Computed values

When orthorhombic BiNbO4 (space group Cmc21) is calculated with r²SCAN, the bulk modulus K is 72 GPa.